Computed values

Crystal & Symmetry & Functional & Result \\
\hline
orthorhombic CsCeNiS$_3$ & Cmcm & r2SCAN+rVV10 & magnitude of C$_Q$(Ni) 55.4 MHz; frequency of the uppermost Ni NQR line 31.0 MHz \\
tetragonal CaLa$_2$Ta$_2$N$_6$ & I4/mmm & DFT (r2SCAN) & magnitude of C$_Q$(La) 70.8 MHz; frequency of the uppermost La NQR line 15.2 MHz; EFG V$_{zz}$ (Ta) 55.6 ×10²¹ V/m²; asymmetry parameter of the electric field gradient at Ta 0.00; magnitude of C$_Q$(Ta) 4262 MHz; frequency of the uppermost Ta NQR line 913 MHz \\
monoclinic GdCrOS$_2$ & C2/m & DFT (r2SCAN) & magnitude of C$_Q$(O) 2.20 MHz; frequency of the uppermost O NQR line 0.658 MHz \\
rhombohedral Ag$_4$Bi$_3$GeTe$_8$ & R-3m & r2SCAN+rVV10 & magnitude of C$_Q$(Ge) 2.01 MHz; frequency of the uppermost Ge NQR line 0.334 MHz \\
orthorhombic YHf$_2$NiCu$_2$Al$_3$ & Amm2 & DFT (r2SCAN) & magnitude of C$_Q$(Cu) 17.1 MHz; frequency of the uppermost Cu NQR line 8.62 MHz \\
BaCuBi2 & Cmcm & r2SCAN+rVV10 & magnitude of C$_Q$(Cu) 7.23 MHz; frequency of the uppermost Cu NQR line 3.69 MHz \\
monoclinic Ba$_2$RuO$_5$(OH) & Cm & DFT (r2SCAN) & magnitude of C$_Q$(Ru) 125 MHz; frequency of the uppermost Ru NQR line 34.3 MHz; EFG V$_{zz}$ (H) 4.19 ×10²¹ V/m²; asymmetry parameter of the electric field gradient at H 0.02; magnitude of C$_Q$(H) 0.290 MHz; frequency of the uppermost H NQR line 0.218 MHz \\
orthorhombic gadolinium cuprate (Gd$_2$CuO$_4$) & Cmce & DFT (r2SCAN) & magnitude of C$_Q$(Cu) 15.5 MHz; frequency of the uppermost Cu NQR line 7.74 MHz \\
orthorhombic TaNiRuRh & Pmmm & DFT (r2SCAN) & magnitude of C$_Q$(Ni) 1.39 MHz; frequency of the uppermost Ni NQR line 0.727 MHz; EFG V$_{zz}$ (Ru) -4.76 ×10²¹ V/m²; asymmetry parameter of the electric field gradient at Ru 0.96; magnitude of C$_Q$(Ru) 52.9 MHz; frequency of the uppermost Ru NQR line 14.1 MHz \\
Mg2VRh5B2 & P4/mbm & DFT (r2SCAN) & magnitude of C$_Q$(V) 4.41 MHz; frequency of the uppermost V NQR line 0.944 MHz; EFG V$_{zz}$ (B) 0.15 ×10²¹ V/m²; asymmetry parameter of the electric field gradient at B 0.86; magnitude of C$_Q$(B) 0.151 MHz; frequency of the uppermost B NQR line 0.084 MHz \\
orthorhombic La$_2$Cu$_2$O$_5$ & Pbam & DFT (r2SCAN) & magnitude of C$_Q$(Cu) 31.2 MHz; frequency of the uppermost Cu NQR line 15.7 MHz \\
BaMgMnS3 & Cmcm & DFT (r2SCAN) & magnitude of C$_Q$(Mg) 1.48 MHz; frequency of the uppermost Mg NQR line 0.443 MHz; EFG V$_{zz}$ (Mn) -2.20 ×10²¹ V/m²; asymmetry parameter of the electric field gradient at Mn 0.15; magnitude of C$_Q$(Mn) 17.6 MHz; frequency of the uppermost Mn NQR line 5.24 MHz \\